Calculations on a neutral Mg$_\text{Zn}$ center in ZnCdMgS$_3$ [P3m1, No. 156] (24-atom host supercell, chemical potentials taken from the elemental phases) with PET-OMat-S (machine-learned potential) yield an energy of formation of -1.3 eV.
Calculations on Mo$_2$Ti$_2$ZrHfN$_6$ [Pm, No. 6] with DFT-PBE yield a volume of 11 A^3/atom.
With DFT-PBE, we obtain for the (010) surface of Ga3Al2P5 [Cm] (3.8 Å film) an EA of 3.8 eV.
With DFT-PBEsol, we obtain for the (110) surface plane of AgCo$_2$ [I4/mmm, No. 139] (3.8 Å thick film) a surface formation energy of 2.0 J m⁻².
Calculations on a neutral Sb$_\text{i}$ center in Al$_4$GaSb$_5$ [Imm2, No. 44] (30-atom host supercell, chemical potentials taken from the elemental phases) with DFT-PBEsol yield an energy of formation of 2.8 eV.
Calculations on Hf3InN4 [Pm-3m] with DFT-PBEsol yield a lattice constant a of 4.549 Å, a density ρ of 12.46 g cm⁻³, an average nearest-neighbor distance of 2.274 Å and an avg. distance from In to its 6 NNs of 2.274 Å.
With DFT-PBEsol, we obtain for the (100) surface plane of Co$_2$GeSi [C2/m, No. 12] (5.8 Å thick film) a work function of 4.5 eV.
Calculations on Hf$_4$Se$_7$Te [Pm, No. 6] with r2SCAN+D3(BJ) yield a formation energy of -1.5 eV per atom.